When a surface Zn atom (bonded to 4 O; 2.6 Å below the adsorbate-free surface's top heavy atom) beside the adsorbed product of the step O-H* + O-HfCl3* → (O)2HfCl2* + HCl (earlier: HfCl4 binds at O-H and loses Cl as HCl) on a-InGaZnO4 (6.9 OH/nm²) (at a coverage of 0.86/nm²) is calculated with r²SCAN ΔSCF on r²SCAN+rVV10 geometries (remark: its lab check passed, but had no case like this; one small patch, and a learned potential made the glass; the surface is metastable, as it has a lower form; the product may have lower forms), the Zn 2p3/2 CLS relative to the substrate component is 0.19 eV, the Zn 2p3/2 CLS in the initial-state approximation, relative to the substrate peak is 0.06 eV and the final-state relaxation term in BE(Zn 2p3/2) − BE(substrate Zn 2p3/2) is 0.13 eV.